Simulation summary

* TiCpCl3 adsorbed on Al-terminated γ-TiAl(110): rev-vdW-DF2 change in zero-point energy upon adsorption -0.01 eV, Bader charge on the adsorbate (net) -0.85 e, work function change upon adsorption at one adsorbate per 1.37 nm² -0.53 eV, highest harmonic wavenumber of the adsorbate 3162 1/cm
* C<sub>2</sub>H<sub>6</sub>* on Rh(211): rev-vdW-DF2 change in zero-point energy upon adsorption -0.02 eV, Bader charge on the adsorbate (net) 0.04 e, work function change upon adsorption at one adsorbate per 1.07 nm² -0.57 eV, highest harmonic wavenumber of the adsorbate 3028 1/cm
* Si-terminated NiSi<sub>2</sub>(111) slab with adsorbed cyclo[CH(SiH<sub>3</sub>)CHCHCHCH]: rev-vdW-DF2 change in zero-point energy upon adsorption 0.02 eV, Bader charge on the adsorbate (net) -0.95 e, work function change upon adsorption at one adsorbate per 1.15 nm² -0.32 eV, highest harmonic wavenumber of the adsorbate 3101 1/cm
* SiFI3 surface species on a TaSi2(10-12) slab with silicon termination: rev-vdW-DF2 change in zero-point energy upon adsorption 0.01 eV, Bader charge on the adsorbate (net) -0.01 e, work function change upon adsorption at one adsorbate per 1.53 nm² 0.05 eV, highest harmonic wavenumber of the adsorbate 856 1/cm
* CH3NC(CH3)NCH2 adsorbed on Co(0001): rev-vdW-DF2 change in zero-point energy upon adsorption 0.03 eV, Bader charge on the adsorbate (net) -0.64 e, work function change upon adsorption at one adsorbate per 0.85 nm² -1.42 eV, highest harmonic wavenumber of the adsorbate 3057 1/cm
* C<sub>2</sub>H<sub>6</sub>* on Mo(110): rev-vdW-DF2 change in zero-point energy upon adsorption -0.01 eV, Bader charge on the adsorbate (net) -0.05 e, work function change upon adsorption at one adsorbate per 1.12 nm² -0.36 eV, highest harmonic wavenumber of the adsorbate 3014 1/cm
* H<sub>2</sub> on the Si-terminated C49-TiSi<sub>2</sub>(021) surface (a < c < b): rev-vdW-DF2 change in zero-point energy upon adsorption 0.02 eV, Bader charge on the adsorbate (net) -0.01 e, work function change upon adsorption at one adsorbate per 1.36 nm² 0.00 eV, highest harmonic wavenumber of the adsorbate 4275 1/cm
* Si-terminated CoSi<sub>2</sub>(111) slab with adsorbed cyclo[C(CH<sub>2</sub>CH<sub>3</sub>)(SiH<sub>3</sub>)CHCHCHCH]: rev-vdW-DF2 change in zero-point energy upon adsorption 0.02 eV, Bader charge on the adsorbate (net) 0.03 e, work function change upon adsorption at one adsorbate per 1.12 nm² -0.45 eV, highest harmonic wavenumber of the adsorbate 3130 1/cm